Simulation summary

LDA on r²SCAN+rVV10 geometries predicts that (001)-oriented polar orthorhombic Hf$_{0.5}$Zr$_{0.5}$O$_2$ (space group Pca2_1) between short-circuited (110)-oriented molybdenum electrodes (8 cation planes thick, ordered alloy, bcc Mo strained to fit the film, abrupt single-domain model, polarization counted from cubic fluorite, with V in place of all the outermost cations and 1/2 O added for each outermost cation at its top interface) (remark: not checked against measurements; sensitive to spin; such voltages were far off in lab checks, mostly with the wrong sign) has a V$_{bi}$ at D = 0 (top electron barrier minus bottom) of 0.68 V. TASK on r²SCAN+rVV10 geometries gives the CoSi$_2$(001)/Pca2_1-Hf$_{0.5}$Zr$_{0.5}$O$_2$(001)/CoSi$_2$(001) junction in short circuit with Si termination of both electrodes (8 cation planes thick, ordered alloy, fluorite-type CoSi2 strained to fit the film, abrupt single-domain model, polarization counted from cubic fluorite, with 1 O added for each outermost cation at its top interface) (remark: not checked against measurements; the electrode is strained by up to 5.1%; an electrode reconstructed; such voltages were far off in lab checks, mostly with the wrong sign) a V$_{bi}$ at D = 0 (top electron barrier minus bottom) of -0.23 V. RPBE on r²SCAN+rVV10 geometries predicts that a shorted capacitor of wurtzite Al0.67Sc0.33N (0001) between Pt(111) electrodes (8 cation planes thick, ordered alloy with zigzag chains of the rarer cation, fcc Pt strained to fit the film, abrupt single-domain model, with Sc in place of all the outermost cations at its top interface) (remark: not checked against measurements; such voltages were far off in lab checks, mostly with the wrong sign) has a V$_{bi}$ at D = 0 (top electron barrier minus bottom) of 0.58 V. TASK on r²SCAN+rVV10 geometries gives a wurtzite Al$_{0.67}$Sc$_{0.33}$N(0001) capacitor with short-circuited Mo(110) electrodes (8 cation planes thick, ordered alloy with zigzag chains of the rarer cation, bcc Mo strained to fit the film, abrupt single-domain model, with W in place of the metal of the electrode's first plane at its top interface) (remark: not checked against measurements; such voltages were far off in lab checks, mostly with the wrong sign) a V$_{bi}$ at D = 0 (top electron barrier minus bottom) of 0.00 V. TASK on r²SCAN+rVV10 geometries predicts that (001)-oriented polar orthorhombic Hf$_{0.5}$Zr$_{0.5}$O$_2$ (space group Pca2_1) between short-circuited (110)-oriented tungsten electrodes (8 cation planes thick, ordered alloy, bcc W strained to fit the film, abrupt single-domain model, polarization counted from cubic fluorite, with Hf in place of all the outermost cations at its top interface) (remark: not checked against measurements; such voltages were far off in lab checks, mostly with the wrong sign) has a V$_{bi}$ at D = 0 (top electron barrier minus bottom) of -0.05 V. PBEsol on r²SCAN+rVV10 geometries predicts that a ferroelectric o-phase (Pca21) Hf$_{0.5}$Zr$_{0.5}$O$_2$ (001) layer between two grounded Ti-terminated TiN (111) contacts (8 cation planes thick, ordered alloy, rock-salt TiN strained to fit the film, abrupt single-domain model, polarization counted from cubic fluorite, with 1/2 O added for each outermost cation at its top interface) (remark: not checked against measurements; electrons in the film probably pin an interface's barrier; such voltages were far off in lab checks, mostly with the wrong sign) has a V$_{bi}$ at D = 0 (top electron barrier minus bottom) of 0.02 V. RPBE on r²SCAN+rVV10 geometries gives a wurtzite-phase Al$_{0.67}$Sc$_{0.33}$N (0001) layer between two grounded Ti-terminated TiN (111) contacts (8 cation planes thick, ordered alloy with zigzag chains of the rarer cation, rock-salt TiN strained to fit the film, single domain, with Y in place of all the outermost cations at its top interface) (remark: not checked against measurements; the electrode is strained by up to 5.6%; an interface reacted; carriers spilled into the film in r2SCAN+rVV10, so barriers and fields reflect a pinned band edge, not the interface; such voltages were far off in lab checks, mostly with the wrong sign) a V$_{bi}$ at D = 0 (top electron barrier minus bottom) of -0.99 V.